According to r²SCAN, hexagonal ReSSe [P6_3mc, #186] (under an applied pressure of 4 GPa) has a density of states within about 0.2 eV of the Fermi level of 0.680 states/eV per atom.
At the PBE level, PtNiSi2 [Pmc21] (-0.8% biaxial strain in the (100) plane) shows a volume of 14 Å³/atom.
At the LDA level, cubic BTO (remark: doubtful) shows a hole mass (harmonic mean over directions) of 1.127 m_e.
At the LDA level, tetragonal YSc2In2N5 [I4mm, #107] shows a calculated band gap of 0.6 eV.
As measured, unstrained Te (hexagonal chains, P3121) has a density of 6.25 g/cm³ (298 K). According to r²SCAN, cubic tellurium [Pm-3m, #221] (under uniaxial strain of -2% in the [110] direction) has a density of 6.566 g/cm³, a mean distance to the nearest neighbour of 3.182 Å, a shortest distance from Te to its first shell of neighbours of 3.182 Å, a longest distance from Te to its first shell of neighbours of 3.189 Å and a mean transverse strain of 0.881 %.
In the lab, unstrained HfNCl (β, R-3m) shows a band gap of 3.5 eV (indirect, approximate). According to PBEsol0, SmSI-type hafnium nitride chloride (+2.4% biaxial strain parallel to (0001)) has a calculated band gap of 3.9 eV.
According to HSE06, monoclinic MgBi2SnO6 [Cm, #8] (remark: doubtful: the step to a band edge, which was taken from another method's bands, may not hold here) has a calculated band gap of 4.1 eV.
According to WC, FePtPdNi [Pmmm] (+2% uniaxial strain along [010], other dimensions held) has a density of states within about 0.2 eV of the Fermi level of 0.867 states/eV per atom, a mean Fermi velocity of 3.109 10⁵ m/s, a spin polarisation near the Fermi level of -53.63 % and a largest spin moment on one atom of 3.177 μB.